{"formula": "hydroxylated monoclinic HfO2 (001) facet with 7.6 μ-OH groups per nm²", "case": "surface O atom (bonded to H and 2 Hf; accepting an H bond from O; 0.2 Å below the adsorbate-free surface's top heavy atom) beside reacted HF (split into F (on Hf) and H (on O)), adsorption density 0.95 nm⁻²", "xc": "HSE06 ΔSCF on r²SCAN+rVV10 geometries", "remark": "its lab check passed, but had no case like this; other products may be lower", "O 1s BE (vs. E_vac of the adsorbate-free surface, one-point calibration to experiment) [eV]": 537.23, "oxygen 1s core-electron binding energy shift (ΔCEBE) from the same level in the substrate [eV]": 1.91}
{"formula": "hydroxylated α-Al2O3(0001), with 15.3 bridging OH per nm²", "case": "O atom (in a molecule with no bond to the surface; bonded to H and P; donating an H bond to O; one of 2 alike) of intact adsorbed BuPO3H2, coverage 0.73 per nm²", "xc": "r²SCAN ΔSCF on r²SCAN+rVV10 geometries", "remark": "its lab check passed, but had no case like this", "O 1s BE (vs. E_vac of the adsorbate-free surface, one-point calibration to experiment) [eV]": 536.76, "oxygen 1s core-electron binding energy shift (ΔCEBE) from the same level in the substrate [eV]": 2.52, "ΔBE_initial(O 1s) vs. substrate peak [eV]": 1.78, "final-state contribution to the O 1s core-level shift relative to the substrate peak [eV]": 0.74}
{"formula": "α-cristobalite SiO2(101) with 4.9 Q³ silanols/nm²", "case": "O atom (in C10H10LaO3; bonded to 2 O) of the adsorbed product of the step O-La(C5H5)2* + O3 → O-La(C5H5)(C5H5O3)* (earlier: LaCp3 binds at O-H and loses Cp as CpH), adsorption density 0.61 nm⁻²", "xc": "HSE06 ΔSCF on r²SCAN+rVV10 geometries", "remark": "its lab check passed, but had no case like this; the product may have lower forms; less sure, as electrons probably drifted into a level that the hole pulls down", "O 1s BE (vs. E_vac of the adsorbate-free surface, one-point calibration to experiment) [eV]": 539.68, "oxygen 1s core-electron binding energy shift (ΔCEBE) from the same level in the substrate [eV]": 1.73}